Calculations on 90° Shockley partial dislocation with an Fe interstitial in Si (space group No. 227) (Burgers vector 1/6⟨112⟩, line along ⟨110⟩, glide plane (111), core structure: glide set, with the double-period reconstruction, one defect per 15.4 Å of line) with r²SCAN yield a nearest-neighbor distance of Fe at the dislocation core, charge state +1 of 2.36 angstrom, a Löwdin atomic charge of Fe at the dislocation core (defect charge state +1) of 0.76 e, a Hirshfeld μ(Fe), core site, charge state +1 of 2.42 μB, a distance of the lowest-energy site from the dislocation core centre, charge state +1 of 4.8 angstrom and an excess Voronoi volume, in the undecorated dislocation core, of the lowest-energy site for defect charge +1 of -3.6 %.